Computed values

Q: What does r²SCAN give for an In atom (neighbours O at 2.10, 2.12, 2.18, 2.26 and 2.50 Å; nearest metal Ga at 2.99 Å; 1.72 Å from the defect) with the most spin in its sphere at an O vacancy (charge +1; the missing O was bonded to 3 In and 1 Ga; nearest metals In at 1.7 Å, Ga at 2.0 Å, In at 2.5 Å, In at 2.5 Å and Zn at 3.3 Å) in low-density amorphous InGaZnO4 (5.53 g/cm³) (remark: a learned potential made the glass; this form is never the stable one in HSE06)?
A: The net s spin on the atom (in its PAW sphere) is 0.059 electrons, the net p spin on the atom (in its PAW sphere) is 0.057 electrons and the net d spin on the atom (in its PAW sphere) is 0.013 electrons.